rVV10 run on Sn2GeS5Se [P3m1, no. 156] finished: G_VRH = 18.72 GPa, Young's modulus (Voigt–Reuss–Hill average) = 48.04 GPa, C11 = 107.9 GPa, C12 = 37.75 GPa, C13 = 18.17 GPa, C33 = 32.75 GPa
PET-OMat-S (machine-learned potential) run on Sc2NiZn [Fm-3m, no. 225] finished: G_VRH = 30.38 GPa, Young's modulus (Voigt–Reuss–Hill average) = 81.59 GPa, C11 = 117.9 GPa, C12 = 70.70 GPa, C44 = 35.98 GPa, isotropic Poisson ratio (VRH) = 0.343
DFT-PBEsol run on FrRbKNaOBr2 [Imm2, no. 44] finished: G_VRH = 6.72 GPa, Young's modulus (Voigt–Reuss–Hill average) = 17.70 GPa, highest Gamma-point phonon wavenumber of the calculated cell = 321.1 cm⁻¹, enthalpy of mixing ΔH_mix from the I4mm end members FrRbK2OBr2 and FrRbNa2OBr2 = -4.245 meV per atom, isotropic Poisson ratio (VRH) = 0.318, longitudinal acoustic velocity (polycrystalline average) = 2.485 km s⁻¹
DFT (r2SCAN) run on TaZrMn4 [F-43m, no. 216] (remark: doubtful) finished: G_VRH = 90.99 GPa, Young's modulus (Voigt–Reuss–Hill average) = 233.6 GPa, C11 = 295.0 GPa, C12 = 122.3 GPa, C44 = 94.20 GPa, isotropic Poisson ratio (VRH) = 0.284